Calculated properties

Crystal; Space group; Case; Theory; Remark; Result
kagome FeSn; -; (0001) facet, top layer 2 Sn, then Fe3Sn and, on the other side, top layer Fe3Sn, then 2 Sn; DFT (r2SCAN); -; "mean surface energy 1.02 J/m²; mean tensile surface stress averaged over directions 2.2 N/m"
BaGe7P12; R-3; (02-21) facet, top layer P, then P, from the bulk band edges; DFT (r2SCAN); -; ionization energy 5.10 eV
ordered Ge0.25Si0.75O2; P3221; substitutional Cl impurity at the O site (Cl_O), site 6c at 0.06 0.85 0.56, in the growth that favours it most; r2SCAN with HSE06 band edges; -; "formation energy with Fermi level at valence band top (charge +1) -1.35 eV; formation energy with Fermi level at valence band top (charge 0) 2.93 eV; formation energy with Fermi level at valence band top (charge -1) 7.58 eV"
L12 PtCu3; -; (110) facet, top layer half a plane of PtCu, then 2 Cu; DFT (r2SCAN); -; surface energy 1.88 J/m2
Ge0.743Sr0.257Te; Fm-3m; random alloy; r2SCAN+rVV10; -; "mean nearest neighbour distances (Ge–Te) 3.10 Å; mean nearest neighbour distances (Sr–Te) 3.26 Å"
orthorhombic BeSiN2; -; (110) facet, top layer BeN, then BeN and SiN, from the bulk band edges; hybrid DFT (HSE06); -; electron affinity 1.77 eV
Bi2Ti4O11 (bismuth titanium oxide); C2/m; (40-3) facet, top layer O, then O and O; DFT (r2SCAN); -; surface energy 0.80 J/m2
BiAuO3 (bismuth gold oxide); Pnma; O-site vacancy (V_O), site 8d at 0.12 0.55 0.69; r2SCAN+rVV10 with HSE06 band edges; further charges may be stable; "unpaired electrons (charge +1) 1; unpaired electrons (charge 0) 0.00"
Rh2O3(II)-type In2O3; -; (010) facet, top layer O, then 2 O; DFT (r2SCAN); -; surface energy 1.59 J/m2
Mg3Ta2O8 (magnesium tantalum oxide); C2/c; (001) facet, top layer Mg, then O; DFT (r2SCAN); -; surface energy 0.87 J/m2
Ruddlesden–Popper La4Co3O10; P21/c; (010) facet, top layer half a plane of O, then O, pattern: 2 of 2 that end so; DFT (r2SCAN); -; surface energy 1.29 J/m2
Ta2Ni0.75Si0.25; I4/mcm; random alloy; DFT (r2SCAN); -; "mean nearest neighbour distances (Ta–Ni) 2.63 Å; mean nearest neighbour distances (Ta–Si) 2.65 Å; mean nearest neighbour distances (Ni–Ni) 2.43 Å; mean nearest neighbour distances (Ni–Si) 2.44 Å; mean nearest neighbour distances (Si–Si) 2.56 Å"
VS (vanadium sulfide); Cmcm; (100) facet, top layer S, then V, from the bulk band edges; DFT (r2SCAN); -; electron affinity 3.72 eV
η-MgZn2; -; neutral Zn-site vacancy (V_Zn), site 6h at 0.83 0.66 0.25, Zn-rich; DFT (r2SCAN); -; formation energy 0.66 eV
As2Se3; C2/m; H at an interstitial site (H_i), in the growth that favours it most; r2SCAN+rVV10 with HSE06 band edges; -; "formation energy with Fermi level at valence band top (charge +1) 0.83 eV; formation energy with Fermi level at valence band top (charge -1) 2.24 eV"
Ca3Zr2O7; Cmcm; (511) surface, ending in 5 O over 2 O, from the bulk band edges; DFT (r2SCAN); -; electron affinity 2.04 eV